As₂S₃O₁₂ in P2₁/c was studied in r²SCAN+rVV10, where its formation energy equals -1.3 eV/atom.
NdMn₃V₄O₁₂ in R3̄ was studied in r²SCAN+U, where its mean spins with what they induce (Mn) equals 4 μB.
Within r²SCAN+rVV10, TmSc₂In₃Te₆ in C2/m is found to have a volume of 31 Å³/atom.
Within DFT-r2SCAN, Zr₂FeZn in P4/mmm is found to have an interband ε2 (3 eV) of 17 and an interband ε2 (5 eV) of 7.0.